Simulation summary

Crystal & Case & Method & Remark & Result \\
\hline
alpha-cristobalite SiO₂ (101) surface carrying 4.9 × 10¹⁴ NH₂/cm² & band of the Si-N stretch of NH bonded to Hf and Si (mixed with the motion of the slab's own bonds; bend of NH bonded to Hf and Si; one mode per cell) at the reacting site after the step N-H* + Hf(NEtMe)4 → N-Hf(NEtMe)3* + HNEtMe, computational cell 1.6 nm² in area & GGA-PBEsol & not checked against measurements; one of several forms of this termination; the product may have lower forms; rough, from few k-points & sum of the two in-plane components of the infrared intensity per cell 89 km/mol \\
(2×1) Si(001) with H termination everywhere else & band of the Ge-H stretch of GeH bonded to Ge and Si (one mode per cell) at the reacting site after the step GeH3* → GeH* + H2(g) (at the two atoms of one dimer (Ge-GeH3 and Ge-H)), computational cell 2.4 nm² in area & r²SCAN+rVV10 & not checked against measurements; this method's intensities are noisy on Si and Ge, and weak ones by twofold or more; the product may have lower forms & IR intensity per cell with the field normal to the surface 16 km/mol \\
hydroxylated MgO(111), with 13.1 bridging OH per nm² & band of the O-H stretch of OH bonded to three Mg (6 modes per cell) at the reacting site before the step O-H* + MoO2Cl2 → O-MoO2Cl* + HCl, 0.9 nm² cell & GGA-PBEsol & not checked against measurements & IR intensity per cell with the field normal to the surface 14 km/mol \\
hydroxylated m-HfO₂(1̄11) surface (OH coverage: 2.3 nm⁻² terminal, 2.3 nm⁻² bridging) & band of the skeletal bend at C bonded to two C and N (mixed with the bend of CH bonded to two C; the highest in wavenumber of 4 such; one mode per cell) at the reacting site after the step OH* + aniline → NHPh* + H2O, computational cell 1.3 nm² in area & rev-vdW-DF2 & not checked against measurements; the product may have lower forms & IR intensity per cell with the field normal to the surface 24 km/mol \\
bare (0001)-oriented β-Si₃N₄ surface & band of the C-H stretch of CH3 bonded to C (mixed with the C-H stretch of CH2 bonded to C and N; the 2nd highest in wavenumber of 3 such; one mode per cell) at the reacting site after the step Hf(NEtMe)4 → Hf(NEtMe)3* + NEtMe*, computational cell 1.5 nm² in area & rev-vdW-DF2 & not checked against measurements; the product may have lower forms & IR intensity per cell with the field normal to the surface 7.3 km/mol \\
(0001)-oriented α-Al₂O₃ with a hydroxylated surface (15.3 bridging OH sites/nm²) & band of the antisymmetric deformation of CH3 bonded to C (mixed with the antisymmetric deformation of CH3 bonded to O; 4 modes per cell) at the reacting site after the step O-H* + Hf(MeCp)2Me(OMe) → O-Hf(MeCp)2(OMe)* + CH4, computational cell 1.4 nm² in area & GGA-PBEsol & not checked against measurements; the product may have lower forms & IR intensity per cell with the field normal to the surface 9.6 km/mol \\
AlN(101̄0) passivated with one NH₂ group on every outermost Al and one H atom on every outermost N & band of the antisymmetric N-H stretch of hydrogen-bonded NH2 bonded to Al (one mode per cell) at the reacting site after the step N-H* + Hf(NMe2)4 → N-Hf(NMe2)3* + HNMe2, computational cell 0.9 nm² in area & GGA-PBEsol & not checked against measurements; the product may have lower forms; rough, from few k-points & sum of the two in-plane components of the infrared intensity per cell 93 km/mol \\
bare Ru(0001) & band of the Mo-O stretch of O bonded to Mo and Ru (one mode per cell) at the reacting site after the step MoO2Cl2 → MoOCl2* + O*, 1.0 nm² cell & rev-vdW-DF2 & not checked against measurements; the product may have lower forms & IR intensity per cell with the field normal to the surface 0.8 km/mol \\
H-terminated Ge(110) (apart from the reaction site) & band of the bend of SiH bonded to two Cl and Ge (the higher in wavenumber of 2 such; one mode per cell) at the reacting site after the step SiH2Cl2(g) → SiHCl2* + H* (at two bonded surface atoms (bare Ge and bare Ge)), computational cell 1.4 nm² in area & r²SCAN+rVV10 & not checked against measurements; this method's intensities are noisy on Si and Ge, and weak ones by twofold or more; the product may have lower forms & IR intensity per cell with the field normal to the surface 0.0 km/mol \\